DFT results

According to DFT-PBEsol, GaAl2P3 (No. 44) (biaxially strained by +3% in the (001) plane, cell otherwise fixed) has an energy relative to the unstrained cell of 20.73 meV/atom and a mean in-plane stress, positive in tension of 5.131 GPa.
According to DFT-r2SCAN, SrHOI (P63mc) (-1% biaxial strain in the (0001) plane) has an energy relative to the unstrained cell of 1.162 meV/atom and a mean in-plane stress, positive in tension of -0.829 GPa.
According to r2SCAN+D3(BJ), 3R-MoSe2 (R3m) (+1% uniaxial strain along [1-100]) has an energy relative to the unstrained cell of 1.068 meV/atom and a uniaxial stress, positive in tension of 1.667 GPa.
At the DFT (LDA) level, Cs5H3F2 (No. 12) ((001) biaxial strain, ε = +2.4%) shows an energy relative to the unstrained cell of 3.557 meV/atom and a mean in-plane stress, positive in tension of 0.887 GPa.
According to DFT (LDA), C40 CrSi2 ((0001) biaxial strain, ε = -0.5%) has an energy relative to the unstrained cell of 0.878 meV/atom and a mean in-plane stress, positive in tension of -2.421 GPa.
At the DFT-PBEsol level, SiC (No. 156) (uniaxial [11-20] strain of -3%) shows an energy relative to the unstrained cell of 14.28 meV/atom and a uniaxial stress, positive in tension of -15.05 GPa.
At the PET-MAD-S 1.6 (machine-learned potential) level, InAl2N3 (Imm2) (+3.6% biaxial strain in the (001) plane, other dimensions held) shows an energy relative to the unstrained cell of 37.14 meV/atom and a mean in-plane stress, positive in tension of 12.90 GPa.
At the Tersoff (force field) level, wurtzite ZnO (No. 186) (+3.6% [1-100]/[11-20] shear strain) shows an energy relative to the unstrained cell of 2.142 meV/atom and a shear stress of 1.539 GPa.
According to DFT-PBEsol, Ga2AlN3 (No. 156) (uniaxial [0001] strain of +1%) has an energy relative to the unstrained cell of 1.162 meV/atom and a uniaxial stress, positive in tension of 3.734 GPa.
According to r2SCAN+D3(BJ), Ca2AsPS6 (No. 146) ((0001) biaxial strain, ε = +1%) has an energy relative to the unstrained cell of 1.346 meV/atom and a mean in-plane stress, positive in tension of 0.892 GPa.
At the WC level, Rb4I3BrF4 (Amm2) (+1% uniaxial strain along [001]) shows an energy relative to the unstrained cell of 0.539 meV/atom and a uniaxial stress, positive in tension of 0.599 GPa.
At the mBEEF level, InAlSb2 (No. 115) ((001) biaxial strain, ε = -1%) shows an energy relative to the unstrained cell of 1.483 meV/atom and a mean in-plane stress, positive in tension of -0.767 GPa.
At the r2SCAN+D4 level, In5Al2P4As3 (No. 160) ((0001) biaxial strain, ε = +1.6%) shows an energy relative to the unstrained cell of 5.767 meV/atom and a mean in-plane stress, positive in tension of 2.256 GPa.
According to PET-OMat-S (machine-learned potential), TaNbP2 (No. 25) (biaxially strained by +1.5% in the (010) plane, cell otherwise fixed) has an energy relative to the unstrained cell of 9.430 meV/atom and a mean in-plane stress, positive in tension of 6.093 GPa.
At the PET-OMat-S+D3(BJ) (machine-learned potential) level, alpha-AgAlO2 (+1.5% [0001]/[11-20] shear strain) shows an energy relative to the unstrained cell of 0.133 meV/atom and a shear stress of 0.281 GPa.
According to PET-OMAD-S (machine-learned potential), NaLiBe2Sb2 (P-3m1) (+2.4% uniaxial strain along [11-20]) has an energy relative to the unstrained cell of 2.844 meV/atom and a uniaxial stress, positive in tension of 1.874 GPa.